First-principles data

| Crystal | System | Method | Remark | Result |
|---|---|---|---|---|
| Nb grown pseudomorphically on Pd(111) | - | RPBE | the same calculation in r2SCAN+rVV10 missed its lab check on wetting; the program warned about an electronic state; the slab's magnetism may be an artefact | energy per atom to add monolayer 1 from the unstrained bulk metal (negative if it wets) 0.24 eV; energy per atom to add monolayer 2 from the unstrained bulk metal 0.07 eV; change in surface energy from the first monolayer, against the bulk metal 0.57 J/m²; binding energy per atom of the first monolayer against free atoms (positive if bound) 6.14 eV; energy per atom to bury the first monolayer under the substrate's top layer -1.08 eV |
| bare ZrN(100) | etch step SF6(g) → 2 F (each on 1 Zr) + SF4 (on 1 Zr), where the SF4 is held only through its F, with no bond from its S to the surface (SF6 breaking its S-F bond), 1.36 nm² cell | r²SCAN+rVV10 | its electronic state is in doubt | zero-point correction to the reaction energy (from the separated reactants to the product) -0.13 eV |
| Ga2O3 in the amorphous phase | Ga atom (neighbours O at 1.87, 1.88 and 1.97 Å; H at 1.57 Å; nearest metal Ga at 3.07 Å; 1.57 Å from the defect) at interstitial H (charge -1; as H on metal; nearest metals Ga at 1.6 Å, Ga at 2.2 Å, Ga at 2.5 Å, Ga at 2.6 Å and Ga at 3.2 Å) | HSE06 ΔSCF on r²SCAN geometries | not checked against measurements; a learned potential made the glass; usually not the lowest form at this charge; includes a lasting rearrangement of the glass; without the cell's charged background, about 0.2 eV higher per unit of positive charge | core-level Ga 2p binding-energy shift (relative to its element's mean in the defect-free film) 0.11 eV |
| the reaction NH2NH* → NH2N* + H* on Mo(321) | - | RPBE//rev-vdW-DF2 | - | activation barrier from the adsorbed reactant 0.99 eV |